CaPt2ScTi [I-4m2] by r2SCAN => unit cell dimension a 4.406 Å, unit-cell parameter c 10.92 Å, ρ_calc 8.194 g/cm3, mean nearest-neighbour distance 2.772 Å